Calculated properties

At the HSE06@PBE level, GaB₃N₃As [Pmm2, orthorhombic] shows a computed minimum direct band gap of 1.595 eV.

According to DFT (LDA), NaBaZrBiO₆ [F4̄3m, cubic] (+2.4% biaxial strain in the (001) plane) has a volume per atom of 15 A^3/atom.

At the HSE06@PBE level, ZrSi₂O₆ [C222, orthorhombic] (-3% uniaxial strain along [010]) shows a computed minimum direct band gap of 6.948 eV.

At the vdW-DF-cx level, Sn4PtSe10 [P-3m1] (+3% uniaxial strain along [11-20]) shows a near-Fermi-level density of states (DOS, window half-width ≈ 0.4 eV) of 0.118 states/eV per atom.